Task: estimate the DFT-PBE result for Ge₂Ni₃Pt₅Si₆ (space group No. 6).
Answer: shortest bond length from Ge to its first coordination sphere 2.441 Å and distance from Ge to its farthest first-shell neighbor 2.879 Å

Q: What does r²SCAN+D3(BJ)-ATM give for 2H-gallium(III) phosphide ((0001) biaxial strain, ε = +1.5%)?
A: The electron effective mass is 0.18 m₀.
In the lab, GaP (F-43m) shows an electron mass of 0.25 m_e (n-type, cyclotron mass, B along [100], pulsed-field cyclotron resonance).

Q: What does DFT-PBEsol give for ordered Na₀.₇₅Li₀.₂₅S (space group No. 164) (remark: doubtful)?
A: The harmonic mean of the directional hole effective masses is 1.292 m₀.

Q: What does r²SCAN+rVV10 give for BiSbSe₃ (space group No. 160)?
A: The volume is 28.1 Å^3/atom.

Q: What does DFT-PBEsol give for ordered Mg₀.₅Zn₀.₅SnO₂ (space group No. 156)?
A: The formation energy from the elements is -1.47 eV per atom.

Q: What does RPBE give for O₅SbTa (space group No. 107) (remark: doubtful: it includes the strain energy of another functional's geometry)?
A: The formation energy from the elements is -1.78 eV per atom.

Q: What does MACE-MPA-0 (machine-learned potential) give for ordered SnZr₀.₅Ti₀.₅O₃ (space group No. 25) (uniaxial strain ε = +3% along [010])?
A: The energy difference ΔE with respect to the unstrained lattice is 2.851 meV/atom and the σ (uniaxial, tension positive) is 2.034 GPa.

Task: estimate the DFT (r2SCAN) result for Cu₂Ni₆PdSn₃ (space group No. 164).
Answer: DOS near EF (about ±0.4 eV) 0.542 states/eV per atom

Q: What does PBE+U give for Fe₂Ir₂O₉Zn₂ (space group No. 165)?
A: The largest local magnetic moment (spin contribution) is 4.220 μB.

Q: What does DFT (r2SCAN) give for As₂GaIn₂Sb (space group No. 8)?
A: The volume is 28.6 Å^3/atom.

Task: estimate the DFT-PBE result for ordered Hf₀.₂₅Zr₀.₂₅Ti₀.₅Si (space group No. 6) (uniaxial strain ε = +1.5% along [001]).
Answer: DOS near EF (about ±0.2 eV) 0.315 states/eV per atom, energy difference ΔE with respect to the unstrained lattice 1.827 meV/atom and σ (uniaxial, tension positive) 2.361 GPa

Q: What does PET-MAD-S 1.6 (machine-learned potential) give for Sn₄TiW (space group No. 43) ((001) biaxial strain, ε = +3%)?
A: The energy difference ΔE with respect to the unstrained lattice is 18.96 meV/atom and the avg. in-plane stress (+ = tension) is 4.550 GPa.